{"compound": "Ti at the Σ5 (210)[001] symmetric tilt grain boundary in fcc Cu", "system": "substituting for Cu 1.1 Å from the boundary plane, one solute atom per 0.86 nm²", "method": "r²SCAN", "remark": "this method missed its lab check", "segregation energy from a substitutional site in bulk Cu (negative if bound) [eV]": 0.09}